First-principles data

1. Re_2 cluster on the clean α-Al2O3(0001) surface, lowest flat-lying form: r²SCAN+rVV10 (remark: the flat form isn't level) min. d(Re–Re), intracluster 2.15 Å, shortest distance to a surface O atom 2.09 Å, sum of the Bader charges of the cluster atoms 0.02 e, cluster-projected net spin moment, Hirshfeld scheme 0.2 μ_B, adhesion energy of the cluster to the support, without cluster relaxation energy (positive = attractive) 4.28 eV
2. IGZO (InGaZnO4) (P2/m, monoclinic), Zn monovacancy (VZn), Ga and Zn ordered in rows, charge -1, spin 1/2, about Cs symmetry, nucleus: In with 6 O at 2.14 to 2.21 Å, 3.98 Å from the atom with the most spin: PBEsol on HSE06 geometries (remark: this charge is never the stable one) e²Qq/h of ¹¹⁵In 150 MHz, spin density integrated over the atom's Voronoi cell 0.000 electrons
3. isolated system of one neutral sulfur atom and one neutral lanthanum atom, lowest electronic state found, head-on collision, by centre-of-mass energy: scalar-relativistic MP2 (remark: not checked against measurements) distance of closest approach at 1000 eV 0.583 Å
4. elementary step BHOC(CH3)(CHC(CH3)(O))* → BOC(CH3)(CHC(CH3)(O))* + H* over the Mo(110) slab: rev-vdW-DF2 (remark: not checked against measurements) surface reaction energy ΔE, each adsorbate in its own cell 0.06 eV
5. NH2/NH-terminated amorphous Si3N4 (4.3 NH2/nm², 4.3 NH/nm²), reaction N-H* + Ru(tmm)(CO)3 → N-Ru(CO)3(tmm·H)* (Ru(tmm)(CO)3 = tricarbonyl(trimethylenemethane)ruthenium) at a full inhibitor layer of benzotriazole (bound by benzotriazole + NH2* → C6H4N3* + NH3; 3.4 per nm²), 1.16 nm² cell: optB88-vdW//r²SCAN+rVV10 (remark: not checked against measurements; its edge-sharing tetrahedra may be unusually reactive; one patch of a glass that a learned potential made; the slab has a lower form) reaction energy from the separated reactants to the adsorbed products 1.52 eV
6. *CH3C(C)OH → *CH3C(C)O + *H over Ru(0001): rev-vdW-DF2 (remark: this method missed its lab check) activation energy from the adsorbed reactant 0.60 eV
7. InMe3 adsorbed on fluorinated monoclinic ZrO2(-111), with 18.0 F per nm², coverage 0.75 per nm², intact: r²SCAN+rVV10 (remark: partly dissociated, with a bond stretched by over 18%; the surface is metastable, as it has a lower form; at best metastable, as a reacted form is lower in r2SCAN+rVV10; a bond of the surface opens) shortest interfacial C-Zr bond, adsorbate C to substrate Zr 2.33 Å, shortest interfacial In-F bond, adsorbate In to substrate F 2.28 Å, largest change in d(In–C) from the free to the adsorbed molecule 0.545 Å, largest change in d(C–H) from the free to the adsorbed molecule 0.012 Å
8. reaction Co(iPr-amd)2* + O* → Co(CH3CH(CH2)NC(CH3)NCH(CH3)CH3)(iPr-amd)* + OH* on Co(0001), iPr-amd: N,N'-diisopropylacetamidinate: rev-vdW-DF2 (remark: this method missed its lab check; the barrier may be far too high, as the path may not begin at the reactant's lowest pose) activation energy Ea (reference: reactants adsorbed separately) 1.77 eV
9. *CNH → *CN + *H on the Al/Co-terminated CoAl(110) facet: rev-vdW-DF2 (remark: not checked against measurements) surface reaction energy ΔE, each adsorbate in its own cell -0.46 eV
10. isolated system of one neutral magnesium atom and one neutral cadmium atom, lowest electronic state found: scalar-relativistic r²SCAN HOMO level at 1.8 Å separation -3.81 eV, HOMO level at 2 Å separation -3.87 eV, HOMO level at 2.2 Å separation -3.94 eV, HOMO level at 2.4 Å separation -4.03 eV, HOMO level at 2.6 Å separation -4.13 eV, HOMO level at 2.8 Å separation -4.24 eV
11. gaseous Ge(NMe2)4, name: tetrakis(dimethylamino)germane: ωB97X-D3(BJ) distance from central Ge to ligand N 1.833 Å, θ_min(N–Ge–N) 106 deg, ∠(N–Ge–N)_max 117 deg
12. rock-salt magnesium oxide, As incorporated on the O sublattice (AsO), neutral, 1 unpaired electron, 1e20 defects/cm³: PBEsol (partly with r²SCAN force constants) + T-matrix and Boltzmann transport (remark: the same calculation in r2SCAN missed its lab check; leaves out scattering by the defect's spin or reorientation; sensitive to a small gap between the defect's levels) lattice thermal conductivity at 300 K with a boundary scattering length of 20 nm 14.1 W/(m K), lattice thermal conductivity at 300 K with a boundary scattering length of 100 nm 20.0 W/(m K), lattice thermal conductivity at 300 K with a boundary scattering length of 1000 nm 25.7 W/(m K)
13. gas-phase reaction Sb(SiH3)3 → Sb(SiH3)2 + SiH3: CCSD(T)//PBE0-D3(BJ) bond dissociation enthalpy at 298 K 249.5 kJ mol⁻¹
14. polar orthorhombic ZrO2 (space group Pca2_1) with 6.25% of the cations replaced by La and 6.25% by Ta, stress-free, one quasi-random Zr28La2Ta2O64 cell, single domain, axis 1 the long one and 3 along the polarization as counted from fluorite: HSE06 (remark: not checked against measurements) elastic stiffness coefficient c11 (Voigt notation) 308 GPa, elastic stiffness coefficient c22 (Voigt notation) 385 GPa, elastic stiffness coefficient c33 (Voigt notation) 375 GPa, elastic stiffness coefficient c23 (Voigt notation) 130 GPa, elastic stiffness coefficient c13 (Voigt notation) 92 GPa, elastic stiffness coefficient c12 (Voigt notation) 122 GPa
15. CO2/a-HfO2 with 6.7 surface OH groups per nm², coverage 0.84 per nm², reacted: CHO3 (with OH from the surface, on Hf): HSE06-D3//r²SCAN+rVV10 (remark: not checked against measurements; one small patch, and a learned potential made the glass; other products may be lower) reactive adsorption energy from the gas (negative if exothermic) -0.75 eV
16. aqueous half-reaction [WO(OH)(H2O)4]²⁺ + H⁺ + e⁻ ⇌ [W(OH)2(H2O)4]²⁺: r²SCAN-D4/SMD//B3LYP-D4 with no outer waters (remark: the same calculation in ωB97M-V/SMD missed its lab check; the method's mean absolute error on like measurements is 0.26 V) standard reduction potential vs. SHE -0.66 V